DFT results

r²SCAN run on VPbO2 (vanadium lead oxide) in R-3m, uniaxially strained by +3% along [1-100], zero transverse strain finished: total magnetic moment per atom = 0.46 μB/atom
SCAN+rVV10 run on CuV2O6 (copper metavanadate) in P-1, -1% axial strain in the [001] direction finished: total magnetic moment per atom = 0.11 μB/atom
r2SCAN+rVV10 run on Fe7Ga intermetallic in I4/mmm, +3% (110) biaxial strain, out-of-plane dimension fixed finished: total magnetic moment per atom = 2.30 μB/atom
LDA run on CoNiAgIr intermetallic in Pmm2, -1% axial strain in the [010] direction finished: total magnetic moment per atom = 0.62 μB/atom
r2SCAN-L run on PtNiCu2 intermetallic in Pmm2 finished: total magnetic moment per atom = 0.13 μB/atom
mBEEF run on CoNi5 in P4/mmm finished: total magnetic moment per atom = 0.93 μB/atom
LAK run on BaNiO3 (barium nickelate) in Pm-3m (remark: doubtful) finished: total magnetic moment per atom = 0.27 μB/atom
AM05 run on CuIO6Sr in P312 finished: total magnetic moment per atom = 0.00 μB/atom
r2SCAN+rVV10 run on Mn3Ga2Al intermetallic in Cmmm, shear strain of +1.5% between the [010] and [001] directions finished: total magnetic moment per atom = 1.38 μB/atom
LDA (VWN) run on NdFe2Si2 (neodymium iron silicide) in I4/mmm finished: total magnetic moment per atom = 0.56 μB/atom
r²SCAN run on pyrochlore Lu2O7V2, under 6 GPa finished: total magnetic moment per atom = 0.18 μB/atom [measured: Lu2O7V2 (pyrochlore, Fd-3m) at ambient pressure: saturation moment per atom = 0.169 μB (4.2 K)]
r²SCAN run on CsCl-type MnZn, lattice parameters set to MnAl values finished: total magnetic moment per atom = 1.86 μB/atom
HISS run on SrMn2As2 (strontium manganese arsenide) in P-3m1, lattice parameters set to SrMn2P2 values (remark: doubtful: it relaxed to a cell whose proportions differ from the given one's by over 8%) finished: total magnetic moment per atom = 2.00 μB/atom
r²SCAN run on GdScO2 (gadolinium scandium oxide) in R-3m, under 12 GPa finished: total magnetic moment per atom = 1.75 μB/atom
LDA run on Fe4GaZn intermetallic in P-1 finished: total magnetic moment per atom = 1.53 μB/atom
WC run on WCo4Al3 intermetallic in I4/mmm finished: total magnetic moment per atom = 0.34 μB/atom
r2SCAN0 run on FeTaO4 (iron(III) tantalate) in I-4m2, biaxial ε∥ = -2.4%, (001) plane finished: total magnetic moment per atom = 0.00 μB/atom
LAK run on Heusler Co2MnSi, biaxial ε∥ = -0.5%, (001) plane finished: total magnetic moment per atom = 1.25 μB/atom [measured: unstrained Co2MnSi (L2_1 Heusler, Fm-3m): saturation moment per atom = 1.23 μB]
HSE06 run on Cu2NiO2 (copper nickel oxide) in P-3m1 finished: total magnetic moment per atom = 0.36 μB/atom
r²SCAN run on Sc6Co3IrSn2 in I4mm (remark: doubtful: it relaxed to a cell whose proportions differ from the given one's by over 8%) finished: total magnetic moment per atom = 0.24 μB/atom
LDA run on Se3TeVW in P3m1 finished: total magnetic moment per atom = 0.12 μB/atom
AM05 run on VGaO3 (vanadium gallium oxide) in R-3 finished: total magnetic moment per atom = 0.40 μB/atom
r2SCAN+rVV10 run on 1T-manganese diselenide, +2.25% (0001) biaxial strain, out-of-plane dimension fixed finished: total magnetic moment per atom = 1.01 μB/atom [measured: MnSe2 (P-3m1): saturation moment per atom = 1.3 μB (monolayer, film, approximate, MBE-grown on GaSe-seeded GaAs)]
HSE06 run on PtMn intermetallic in P4/mmm, +1.6% axial strain in the [001] direction finished: total magnetic moment per atom = 0.00 μB/atom
WC run on Ba2ZrMnO6 (barium zirconium manganese oxide) in Fm-3m (remark: not the ground state) finished: total magnetic moment per atom = 0.30 μB/atom
SCAN+rVV10 run on L12 Pd3V finished: total magnetic moment per atom = 0.32 μB/atom
r²SCAN run on K2GaCoO4 (potassium gallium cobalt oxide) in Pm, lattice parameters set to K2AuCoO4 values finished: total magnetic moment per atom = 0.00 μB/atom
vdW-DF-C09 run on NiCrF6 in R-3 (remark: not the ground state) finished: total magnetic moment per atom = 0.50 μB/atom
AM05+U+SOC run on CoPt3O6 (cobalt platinum oxide) in Cmmm, under 4 GPa (remark: not the ground state) finished: total magnetic moment per atom = 0.30 μB/atom
r²SCAN run on FeO2 (iron dioxide) in P42nm, +1.6% axial strain in the [100] direction finished: total magnetic moment per atom = 0.00 μB/atom
HSE12s run on L21 AlCo2Mn, biaxial ε∥ = +0.8%, (001) plane finished: total magnetic moment per atom = 1.95 μB/atom [measured: unstrained AlCo2Mn (Fm-3m): saturation moment per atom = 1 μB]
PBEsol run on Ag2CrInO4 (silver chromium indium oxide) in C2/m (remark: not the ground state) finished: total magnetic moment per atom = 0.00 μB/atom